BaAg2In2 (C2/c, #15) was studied in r²SCAN, where its mean Bader basin volume (Ba) equals 29.4 Å³, its mean Bader basin volume (Ag) equals 24.7 Å³ and its mean Bader basin volume (In) equals 29.9 Å³.
Within r2SCAN+rVV10, C9H27Si3Sn (R32, #155) is found to have a distance to the next valence band of 0.01 eV.
Ca2IrSi3 (Fmmm, #69) was studied in r²SCAN, where its states at the Fermi level per eV per atom of its element (Ca 3d) equals 0.27, its states at the Fermi level per eV per atom of its element (Ir 5d) equals 0.59 and its states at the Fermi level per eV per atom of its element (Si 3p) equals 0.44.
Within r²SCAN, Fe2Rh3Ir3 (Pmmm, #47) is found to have an elastic constant (C44) of 187 GPa, an elastic constant (C55) of 194 GPa and an elastic constant (C66) of 189 GPa.